{"formula": "gaseous Cr(C6H6)(CO)3", "case": "name: (benzene)tricarbonylchromium", "xc": "ωB97X-D3(BJ)", "shortest Cr–C bond length (central atom to ligand) [Å]": 1.853, "maximum centre-to-ligand Cr–C distance [Å]": 2.192, "bond angle ∠(C–Cr–C) [deg]": 89, "C-Cr-C6H6 angle [degrees]": 126}